Calculated properties

TPSS run on CsMgP in P4/nmm finished: conduction-band effective mass = 0.43 m0